a perovskite superlattice with SrTiO$_{3}$ and SrSnO$_{3}$ layered parallel to the (111) plane (2 and 2 cation planes in turn, stress-free, space group Pc, pseudocubic axes a ≤ b ≤ c) was studied in PBEsol on r2SCAN+rVV10 geometries (remark: not checked against measurements), where its avg. Sn Born effective charge (BEC, aa component) equals 4.73 e, its site-averaged b-axis Born effective charge of tin equals 4.74 e, its mean cc component of the Born effective charge tensor of Sn equals 4.74 e, its avg. O Born effective charge (BEC, aa component) equals -2.69 e, its site-averaged b-axis Born effective charge of oxygen equals -2.71 e and its mean cc component of the Born effective charge tensor of O equals -2.71 e.
Within PBEsol on r2SCAN+rVV10 geometries, a perovskite cell of 8 SrTiO$_{3}$ units with 1 of its titanium atoms replaced by tin (stress-free, space group R3, pseudocubic axes a ≤ b ≤ c) (remark: not checked against measurements) is found to have an avg. Sn Born effective charge (BEC, aa component) of 5.09 e, a site-averaged b-axis Born effective charge of tin of 5.09 e, a mean cc component of the Born effective charge tensor of Sn of 5.09 e, an avg. O Born effective charge (BEC, aa component) of -3.04 e, a site-averaged b-axis Born effective charge of oxygen of -3.04 e and a mean cc component of the Born effective charge tensor of O of -3.04 e.
anatase-type SnO$_{2}$ (space group I41/amd, zero stress, ideal anatase axes with a ≤ b) was studied in PBEsol on r2SCAN+rVV10 geometries (remark: not checked against measurements), where its avg. Sn Born effective charge (BEC, aa component) equals 4.17 e, its site-averaged b-axis Born effective charge of tin equals 4.17 e, its mean cc component of the Born effective charge tensor of Sn equals 4.14 e, its avg. O Born effective charge (BEC, aa component) equals -2.09 e, its site-averaged b-axis Born effective charge of oxygen equals -2.09 e and its mean cc component of the Born effective charge tensor of O equals -2.07 e.
a (001) superlattice of anatase TiO2 and SnO2 (2 and 2 cation planes in turn, stress-free, space group Pmma, the ideal anatase cell's axes a ≤ b) was studied in PBEsol on r2SCAN+rVV10 geometries (remark: not checked against measurements), where its avg. Sn Born effective charge (BEC, aa component) equals 3.98 e, its site-averaged b-axis Born effective charge of tin equals 4.14 e, its mean cc component of the Born effective charge tensor of Sn equals 4.91 e, its avg. Ti Born effective charge (BEC, aa component) equals 6.62 e, its site-averaged b-axis Born effective charge of titanium equals 6.09 e and its mean cc component of the Born effective charge tensor of Ti equals 4.80 e.